Calculated properties

SiSe₂ in P-4m2, two-dimensional structure, number of layers: 2 by LDA+SOC => electron effective mass 0.22 mₑ
Mg₂Sc₂MnS₆ in C2/m by DFT (PBEsol) (remark: doubtful: the gap is so narrow that the bands may be inverted) => electron effective mass 0.53 mₑ
YScTa₂O₈ in P2 by TASK => electron effective mass 2.08 mₑ
SnZnSSe in P3m1, two-dimensional structure, 1L by DFT-LDA => electron effective mass 0.48 mₑ